Simulation summary

Compound; Space group; Case; Method; Remark; Result
HfO2 (hafnium oxide); Pca21, orthorhombic; substitutional C on the O site complexed with substitutional Sc on the Hf site, charge 0, spin 1/2, on the O site with 3 Hf at a mean 2.10 Å, about C1 symmetry, nucleus: Sc with 6 O at 2.05 to 2.31 Å and 1 C at 2.21 Å, part of the defect, 2.21 Å from the atom with the most spin; r2SCAN on HSE06 geometries; "this charge is never the stable one; the electron may be partly the host's own"; atomic spin population (Voronoi partitioning) 0.013 electrons
β-silicon nitride; -; substitutional P on the Si site complexed with substitutional Ti on the Si site, charge -2, spin 1/2, about C1 symmetry, nucleus: P with 3 N at 1.66 to 1.77 Å, part of the defect, 3.25 Å from the atom with the most spin; r2SCAN on HSE06 geometries; -; atomic spin population (Voronoi partitioning) 0.015 electrons
diamond cubic silicon; Fd-3m, cubic; Si vacancy complexed with Li in an interstitial position, charge +1, spin 1, about C3v symmetry, nucleus: Si with 3 Si at 2.32 to 2.35 Å and 1 Li at 2.48 Å, with the most spin, mean of 3 alike; DD-PBE0 on HSE06 geometries; -; atomic spin population (Voronoi partitioning) 0.316 electrons
ordered Hf0.5Zr0.5O2; Pc, monoclinic; substitutional La on the Hf site complexed with a vacancy on the O sublattice, polar orthorhombic phase, Hf and Zr in alternate (001) planes, charge +2, spin 1/2, on the O site with 2 Hf and 1 Zr at a mean 2.11 Å, about C1 symmetry, nucleus: Hf with 7 O at 2.09 to 2.20 Å, 2.14 Å from the atom with the most spin; r2SCAN on HSE06 geometries; the defect's images may have set the spin's place; atomic spin population (Voronoi partitioning) -0.009 electrons
4H-silicon carbide; P63mc, hexagonal; substitutional Be on the Si site complexed with F in an interstitial position, 4H polytype, charge 0, spin 1/2, on the hexagonal site of Si, about Cs symmetry, nucleus: Si with 4 C at 1.85 to 1.91 Å, 1.85 Å from the atom with the most spin, mean of 2 alike; hybrid DFT (HSE06); -; "atomic spin population (Voronoi partitioning) 0.004 electrons; s-projected spin magnetization within the atom's PAW sphere -0.003 electrons; p-orbital spin population in the atom's PAW sphere -0.009 electrons; integrated d spin density inside the atomic PAW sphere 0.009 electrons"
HfSiO4; I41/amd; Ti on Hf's site next to a vacancy of O, charge -2, spin 1, about Cs symmetry, nucleus: Hf with 7 O at 2.07 to 2.27 Å, 3.28 Å from the atom with the most spin; hybrid DFT (HSE06); -; "atomic spin population (Voronoi partitioning) 0.069 electrons; s-projected spin magnetization within the atom's PAW sphere 0.001 electrons; p-orbital spin population in the atom's PAW sphere 0.002 electrons; integrated d spin density inside the atomic PAW sphere 0.048 electrons"
C; Fd-3m; Mn on C's site, charge +1, spin 1, about C3v symmetry, nucleus: Mn with 12 C at 1.77 to 2.56 Å, part of the defect and with the most spin; DD-PBE0 on HSE06 geometries; -; atomic spin population (Voronoi partitioning) 2.147 electrons
low quartz (silica); -; substitutional S on the O site complexed with a vacancy on the O sublattice, charge -1, spin 1/2, about C1 symmetry, nucleus: Si with 2 O at 1.66 to 1.69 Å, 1 S at 2.15 Å and 1 Si at 2.37 Å, with the most spin; r2SCAN on HSE06 geometries; a lower, rearranged state exists; atomic spin population (Voronoi partitioning) 0.325 electrons
zinc-blende SiGe; F-43m; Re on Si's site, an ordered alloy, charge +1, spin 1, about Td symmetry, nucleus: Re with 4 Ge at 2.46 Å, part of the defect and with the most spin; PBEsol on HSE06 geometries; "another electronic state than HSE06's; not a gapped ground state in this method"; atomic spin population (Voronoi partitioning) 0.804 electrons
zinc blende gallium phosphide; -; substitutional Mg on the Ga site complexed with substitutional O on the P site, charge -1, spin 1/2, about Cs symmetry, nucleus: P with 4 Ga at 2.35 to 2.37 Å, 2.36 Å from the atom with the most spin, mean of 2 alike; DD-PBE0 on HSE06 geometries; -; atomic spin population (Voronoi partitioning) 0.066 electrons
A-lanthanum oxide; -; substitutional Hf on the La site complexed with a vacancy on the La sublattice, charge -1, spin 1/2, about C1 symmetry, nucleus: La with 7 O at 2.32 to 2.89 Å, 2.65 Å from the atom with the most spin; hybrid DFT (HSE06); "this charge is never the stable one; not fully relaxed"; "atomic spin population (Voronoi partitioning) -0.003 electrons; integrated d spin density inside the atomic PAW sphere -0.001 electrons"
zinc-blende InP; F-43m; P on In's site next to P on In's site, charge -1, spin 1/2, about C1 symmetry, nucleus: In with 4 P at 2.55 to 2.57 Å, 3.74 Å from the atom with the most spin; PBEsol on HSE06 geometries; this charge is never the stable one; atomic spin population (Voronoi partitioning) 0.026 electrons